We ran HSE06-D3(BJ)//r2SCAN+rVV10 on the reaction Pb* + F* + CH3OH(g) → Pb(OCH3)* + HF(g) at a top Pb atom (originally bonded to 7 F) on β-PbF2(111) surface (lateral cell area of 1.35 nm²) (remark: not checked against measurements) and found that its ligand-uptake reaction energy is 0.85 eV.
When the reaction OSiO* → SiO* + O* on Al-terminated RuAl(100) is calculated with r2SCAN+rVV10//rev-vdW-DF2 (remark: the same calculation in rev-vdW-DF2 missed its lab check), the Ea from the adsorbed reactant is 1.54 eV.
When 1T-TiSe2 (P-3m1) (r2SCAN structure) is calculated with r2SCAN + Boltzmann transport with a constant mean free path (remark: not checked against measurements; without dispersion, so weakly bound layers or chains may lie too far apart; it has a gap, or nearly one, in some functional, so may be no metal; the lattice has imaginary phonons at 295 K in one or more functionals), the transverse Lorentz-force magnetoresistance Δρ/ρ (mean over three axes, B × MFP = 100 T nm) is 1.9 %, the transverse Lorentz-force magnetoresistance Δρ/ρ (mean over three axes, B × MFP = 1000 T nm) is 100 %, the longitudinal orbital MR (three-axis average, field × mean free path = 100 T nm) is 0.54 % and the longitudinal orbital MR (three-axis average, field × mean free path = 1000 T nm) is 13 %.
We ran r2SCAN ΔSCF on r2SCAN+rVV10 geometries on an F atom (bonded to Si, and to Ga of the surface) of intact adsorbed SiF4 on bare amorphous InGaZnO4 (coverage 0.86 per nm²) (remark: its lab check passed, but had no case like this; one small patch, and a learned potential made the glass) and found that its F 1s core ionization energy (relative to the vacuum level of the surface with no adsorbate, calibrated using one experimental peak) is 691.55 eV.